At the transition-state theory on HSE06-D3(BJ)//r²SCAN+rVV10 level, the reaction O-H* + MoCl5 → O-MoCl4* + HCl at a full inhibitor layer of butanethiol (bound by BuSH + OH* → C4H9S* + H2O; 3.1 per nm²), less one molecule per cell, on amorphous Ta<sub>2</sub>O<sub>5</sub> with 4.7 OH/nm² (1.27 nm² cell, gas at 10 Pa) (remark: not checked against measurements; from a constrained structure, not a true saddle; one patch of a glass that a learned potential made; the products lie above the transition state; the slab has a lower form; with estimated vibrations) shows a log k (base 10, k in s⁻¹) for the surface reaction from the adsorbed state at 400 °C of 12.8. According to transition-state theory on r²SCAN+rVV10, the reaction MoO2Cl2 → MoOCl2* + O* at a full inhibitor layer of (dimethylamino)dimethyl(octyl)silane (bound by SiMe2(nOct)(NMe2) → SiC12H28N* + ½ H2; 2.6 per nm²), less one molecule per cell, on bare Mo(110) (1.54 nm² cell, gas at 10 Pa) (remark: not checked against measurements; from a constrained structure, not a true saddle; the adsorbed precursor is ionized, so this holds only at about one per cell; the rate leaves out the wait in a deeper state, so may be far too fast; the top may be a constrained point on the way into the layer; with estimated vibrations) has a base-10 logarithm of the Arrhenius A factor for reaction from the adsorbed precursor state in s⁻¹ at 400 °C of 12.2. According to ωB97M-V//r²SCAN+rVV10, the reaction SiMe2Cl2 → SiMe2Cl* + Cl* (with one of the surface's OH pulled off it and onto the Si in the product's settled form, so that the unit has no bond to the surface; SiMe2Cl2 = dichlorodimethylsilane) on amorphous Al<sub>2</sub>O<sub>3</sub> with 7.2 OH/nm² (1.11 nm² cell) (remark: r2SCAN+rVV10 missed its lab check on barriers; a lower path may exist; one patch of a glass that a learned potential made; the slab has a lower form) has an activation energy E<sub>a</sub> referenced to the adsorbed state of 1.22 eV and an apparent barrier (transition state vs. separated reactants) of 0.27 eV. At the transition-state theory on rev-vdW-DF2//r²SCAN+rVV10 level, trichloro(cyclopentadienyl)hafnium adsorbed on bare cobalt(0001) (0.84 nm² cell, gas at 10 Pa) (remark: this method missed its lab check on desorption) shows a lg θ<sub>eq</sub> for molecular adsorption at 250 °C, with no reactions considered of 0.0. According to transition-state theory on HSE06-D3(BJ)//r²SCAN+rVV10 (no better than guessing on published processes), the initial uptake of SnCl4 with no inhibitor on Cl-passivated Si(100)-2×1 surface (one Cl per dimer atom) relative to amorphous SiO<sub>2</sub> with 4.1 OH groups per nm² (precursor at 10 Pa) (remark: r2SCAN+rVV10 missed its lab check on sticking probabilities; first steps on ideal surfaces, not a film's selectivity; one patch of a glass that a learned potential made; the limits are for a further step that takes 1 s or no time; the slab has a lower form; this approach missed its lab check on selectivity; uptake on Cl-terminated Si is rough; uptake on SiO2 may be too low) has a lower bound for the base-10 logarithm of the ratio of uptake rates on Cl-passivated Si versus SiO<sub>2</sub> at 250 °C of -22.7, a lower bound for the base-10 logarithm of the ratio of uptake rates on Cl-passivated Si versus SiO<sub>2</sub> at 400 °C of -20.4, a lower bound for the base-10 logarithm of the ratio of uptake rates on Cl-passivated Si versus SiO<sub>2</sub> at 550 °C of -18.9, an upper-bound log10 relative uptake rate on Cl-passivated Si with respect to SiO<sub>2</sub> at 250 °C of -16.4, an upper-bound log10 relative uptake rate on Cl-passivated Si with respect to SiO<sub>2</sub> at 400 °C of -12.5 and an upper-bound log10 relative uptake rate on Cl-passivated Si with respect to SiO<sub>2</sub> at 550 °C of -10.0. According to transition-state theory on rev-vdW-DF2//r²SCAN+rVV10, H2 adsorbed on methylated amorphous SiO2 (a model of SiOCH), with 2.8 Si-CH3 and 1.4 OH per nm², carrying the product of O-H* + Mo(PhEt)2 → O-Mo(PhEt)(PhEt·H)* (1.45 nm² cell, gas at 10 Pa) (remark: not checked against measurements; one patch of a glass that a learned potential made; the precursor's own reaction is doubtful; the slab may have a lower form) has a lg θ<sub>eq</sub> for molecular adsorption at 250 °C, with no reactions considered of -7.8. According to HSE06-D3(BJ)//r²SCAN+rVV10, the reaction Ru(EtCp)* + H2 → RuH(EtCp)* + H* (with that H on an atom that held the fragment) on amorphous MoO3 with 4.1 OH per nm² (a model of molybdenum's native oxide), carrying the product of O-H* + Ru(EtCp)2 → O-Ru(EtCp)* + EtCpH (1.46 nm² cell) (remark: not checked against measurements; one patch of a glass that a learned potential made; the reference surface relaxed to a lower form) has a ΔE, separated reactants → adsorbed products of -0.67 eV. At the optB88-vdW//r²SCAN+rVV10 level, the reaction AlHMe2 → AlMe2* + H* (AlHMe2 = hydridodimethylaluminium) at a full inhibitor layer of aniline (bound by aniline → C6H6N* + ½ H2; 5.4 per nm²), less one molecule per cell, on bare copper(111) (1.48 nm² cell) (remark: not checked against measurements) shows a ΔE, separated reactants → adsorbed products of -0.93 eV. At the transition-state theory on HSE06-D3(BJ)//r²SCAN+rVV10 level, the reaction Ru(tmm)(CO)3 → Ru(tmm)(CO)2* + CO (Ru(tmm)(CO)3 = tricarbonyl(trimethylenemethane)ruthenium) at a full inhibitor layer of butanethiol (bound by BuSH + NH2* → C4H9S* + NH3; 3.4 per nm²) on Si(100)-(2×1):NH<sub>2</sub>,H (one pair per dimer, NH<sub>2</sub> confined to one side of the dimer row) (1.18 nm² cell, gas at 10 Pa) (remark: not checked against measurements; a higher saddle may lie on the way; with estimated vibrations) shows a log10(net TOF / s⁻¹) at 150 °C, without competing reactions of -23.8, a log10(net TOF / s⁻¹) at 250 °C, without competing reactions of -19.3 and a log10(net TOF / s⁻¹) at 350 °C, without competing reactions of -16.1. According to transition-state theory on HSE06-D3(BJ)//r²SCAN+rVV10, tetrakis(dimethylamido)hafnium adsorbed on a full inhibitor layer of butanoic acid (bound by nPrCOOH + OH* → C4H7O2* + H2O; 5.0 per nm²) on amorphous HfO2 with 6.7 OH per nm² (1.19 nm² cell, gas at 10 Pa) (remark: not checked against measurements; one patch of a glass that a learned potential made; with estimated vibrations) has a lg θ<sub>eq</sub> for molecular adsorption at 250 °C, with no reactions considered of -9.2. According to transition-state theory on r²SCAN+rVV10, the reaction Ru(PhEt)* + H2 → Ru(H2)* + PhEt (with the co-reactant's H-H bond parted) on AlN(0001), with NH2 on three in four of the top Al atoms and NH3 on the rest, carrying the product of Ru(PhEt)(Et-chd) → Ru(PhEt)* + Et-chd (1.00 nm² cell, gas at 10 Pa) (remark: not checked against measurements; a higher saddle may lie on the way; a lower path may exist; includes a rearrangement of the surface; the polar slab has an unscreened field; the precursor's own reaction is doubtful) has a log10(net TOF / s⁻¹) at 150 °C, without competing reactions of -6.9, a log10(net TOF / s⁻¹) at 250 °C, without competing reactions of -4.8, a log10(net TOF / s⁻¹) at 350 °C, without competing reactions of -3.3 and a log10(net TOF / s⁻¹) at 450 °C, without competing reactions of -2.3. According to transition-state theory on rev-vdW-DF2//r²SCAN+rVV10, the reaction [C3H3N2]* + Ru(tmm)(CO)3 → [C3H3N2]Ru(tmm)(CO)2* + CO (Ru(tmm)(CO)3 = tricarbonyl(trimethylenemethane)ruthenium) at a full inhibitor layer of imidazole (bound by imidazole → C3H3N2* + ½ H2; 4.4 per nm²) on bare ruthenium(0001) (1.57 nm² cell, gas at 10 Pa) (remark: not checked against measurements; a spectator ligand has slipped on or left its metal; an unconfirmed saddle; the separated products may be too high; the top may be a constrained point on the way into the layer; with estimated vibrations) has a log10(net TOF / s⁻¹) at 150 °C, without competing reactions of -12.8, a log10(net TOF / s⁻¹) at 250 °C, without competing reactions of -10.6 and a log10(net TOF / s⁻¹) at 350 °C, without competing reactions of -9.0. According to optB88-vdW//r²SCAN+rVV10, the reaction MoO2(acac)2 → C10H13MoO6* + H* (by C-H scission, on the surface's metal atoms; MoO2(acac)2 = bis(acetylacetonato)dioxomolybdenum) at a full inhibitor layer of butanethiol (bound by BuSH → C4H9S* + ½ H2; 5.6 per nm²) on clean (100)-oriented TiN surface (1.78 nm² cell) (remark: not checked against measurements; from a constrained structure, not a true saddle; the reference layer relaxed to a lower form) has an apparent barrier (transition state vs. separated reactants) of 3.46 eV and a ΔE‡ shift of the TS level by the inhibitor (inhibited − uninhibited, best site on each) of 7.29 eV. At the transition-state theory on optB88-vdW//r²SCAN+rVV10 level, (ethylcyclopentadienyl)(pyrrolyl)ruthenium adsorbed on bare platinum(111) (1.07 nm² cell) (remark: not checked against measurements; a lower, reacted state exists; its electronic state is in doubt) shows an Arrhenius E<sub>des</sub> for intact molecular desorption at 250 °C of 2.01 eV, a log10[k<sub>des</sub>,mol (s⁻¹)] at 150 °C of -5.5, a log10[k<sub>des</sub>,mol (s⁻¹)] at 250 °C of -0.9, a log10[k<sub>des</sub>,mol (s⁻¹)] at 350 °C of 2.2 and a log10[k<sub>des</sub>,mol (s⁻¹)] at 450 °C of 4.4. According to transition-state theory on rev-vdW-DF2//r²SCAN+rVV10, the reaction O-H* + RuO4 → O-RuO3(OH)* on hydroxylated rutile SnO<sub>2</sub>(110), with 4.7 terminal OH and 4.7 bridging OH per nm² (1.29 nm² cell, gas at 10 Pa) (remark: this method missed its lab check on sticking probabilities; includes a surface proton's move; sensitive to the slab's thickness; the product is barely a minimum) has a base-10 logarithm of the reverse rate coefficient in s⁻¹ at 250 °C of 12.6. At the r²SCAN+rVV10 level, the reaction Hf(NEtMe)4 → C12H31HfN4* + H* (by C-H scission; Hf(NEtMe)4 = tetrakis(ethylmethylamido)hafnium) at a full inhibitor layer of aniline (bound by aniline → C6H6N* + ½ H2; 2.7 per nm²) on bare W(110) (1.48 nm² cell) shows a C–H distance of the forming or breaking bond in the activated complex of 1.79 angstrom, a H–W distance of the forming or breaking bond in the activated complex of 2.06 angstrom and a C–W distance of the forming or breaking bond in the activated complex of 3.48 angstrom. At the transition-state theory on ωB97M-V//r²SCAN+rVV10 level, the reaction O-H* + Hf(NMe2)4 → O-Hf(NMe2)3* + HNMe2 (Hf(NMe2)4 = tetrakis(dimethylamido)hafnium) at a full inhibitor layer of aniline (bound by aniline + OH* → C6H6N* + H2O; 3.3 per nm²), less one molecule per cell, on hydroxylated (0001) surface of hexagonal La<sub>2</sub>O<sub>3</sub> with 10.0 OH groups per nm² (1.20 nm² cell, gas at 10 Pa) (remark: not checked against measurements; the slab has a lower form; the surface has many forms, and lower ones may exist; with estimated vibrations) shows a log10(net TOF / s⁻¹) at 150 °C, without competing reactions of -6.8, a log10(net TOF / s⁻¹) at 250 °C, without competing reactions of -6.6 and a log10(net TOF / s⁻¹) at 350 °C, without competing reactions of -6.5. At the HSE06-D3(BJ)//r²SCAN+rVV10 level, the reaction Hf(NEtMe)4 → Hf(NEtMe)3* + NEtMe* (opening one of the surface's Si-N bonds; Hf(NEtMe)4 = tetrakis(ethylmethylamido)hafnium) on amorphous Si3N4 with 4.3 F and 4.3 NH per nm² (1.16 nm² cell) (remark: not checked against measurements; its edge-sharing tetrahedra may be unusually reactive; one patch of a glass that a learned potential made; the slab has a lower form) shows a ΔE, separated reactants → adsorbed products of -1.61 eV. At the HSE06-D3(BJ)//r²SCAN+rVV10 level, the reaction Mo(PhEt)2 → C16H19Mo* + H* (by C-H scission; Mo(PhEt)2 = bis(ethylbenzene)molybdenum) on wz-CoO(0001) with 5.7 bridging OH nm⁻², as a model of the native oxide on cobalt (1.40 nm² cell) (remark: not checked against measurements) shows a ΔE, separated reactants → adsorbed products of 1.17 eV. According to transition-state theory on r²SCAN+rVV10 (no better than guessing on published processes), the initial uptake of RuO4 with no inhibitor on bare Ru(0001) versus hydroxylated hexagonal La2O3(0001), with 10.0 OH per nm² (precursor at 10 Pa) (remark: this method missed its lab check on sticking probabilities; first steps on ideal surfaces, not a film's selectivity; the limits are for a further step that takes 1 s or no time; the slab has a lower form; this approach missed its lab check on selectivity; uptake on Ru(0001) may be too high) has a lower bound on the uptake rate on Ru(0001) relative to that on La<sub>2</sub>O<sub>3</sub> at 150 °C, as log10 of 0.0, a lower bound on the uptake rate on Ru(0001) relative to that on La<sub>2</sub>O<sub>3</sub> at 250 °C, as log10 of 0.1, a lower bound on the uptake rate on Ru(0001) relative to that on La<sub>2</sub>O<sub>3</sub> at 350 °C, as log10 of 0.5, a log10(uptake rate on Ru(0001) / uptake rate on La<sub>2</sub>O<sub>3</sub>) at 150 °C, upper limit of 8.0, a log10(uptake rate on Ru(0001) / uptake rate on La<sub>2</sub>O<sub>3</sub>) at 250 °C, upper limit of 9.4 and a log10(uptake rate on Ru(0001) / uptake rate on La<sub>2</sub>O<sub>3</sub>) at 350 °C, upper limit of 10.7. At the transition-state theory on rev-vdW-DF2//r²SCAN+rVV10 level, bis(ethylcyclopentadienyl)ruthenium adsorbed on disordered RuO2 layer on Ru(0001), with 3.8 OH per nm² (a model of ruthenium's native oxide) (1.57 nm² cell, gas at 10 Pa) (remark: not checked against measurements; its electronic state is in doubt; one patch of a glass that a learned potential made) shows a lg θ<sub>eq</sub> for molecular adsorption at 250 °C, with no reactions considered of -4.4. According to rev-vdW-DF2//r²SCAN+rVV10, the reaction MoOCl4 → MoCl4* + O* on bare rhodium(111) (0.99 nm² cell) (remark: not checked against measurements; its electronic state is in doubt; r2SCAN+rVV10's magnetism here may be an artefact) has an energy of the adsorbed products relative to the separated reactants, with surface annealing of -2.86 eV. According to r²SCAN+rVV10, the reaction Ge-H* + GeCl4 → Ge-Cl* + GeHCl3 on H-terminated Si<sub>0.5</sub>Ge<sub>0.5</sub>(100)-(2×1) (one H per dimer atom) (1.22 nm² cell) (remark: one random arrangement of the alloy) has a Ge-Cl distance of the bond formed in the reaction, in the product geometry of 2.19 angstrom. At the transition-state theory on r²SCAN+rVV10 level, the reaction Ru(tmm)(CO)3 → Ru(tmm)(CO)2* + CO* (Ru(tmm)(CO)3 = tricarbonyl(trimethylenemethane)ruthenium) at a full inhibitor layer of (dimethylamino)trimethylsilane (bound by SiMe3(NMe2) → SiC5H14N* + H*; 2.7 per nm²), less one molecule per cell, on pristine Si–Co–Si trilayer-terminated CoSi<sub>2</sub>(111) (1.10 nm² cell, gas at 10 Pa) (remark: not checked against measurements; from a constrained structure, not a true saddle; the top may be a constrained point on the way into the layer; with estimated vibrations) shows a log10(net TOF / s⁻¹) at 150 °C, without competing reactions of -7.0, a log10(net TOF / s⁻¹) at 250 °C, without competing reactions of -5.9 and a log10(net TOF / s⁻¹) at 350 °C, without competing reactions of -5.2.